At the TPSS level, the (010) surface of Y2HfGeO7 (Cm) (13.9 Å film) shows a VBM depth below vacuum of 5.64 eV.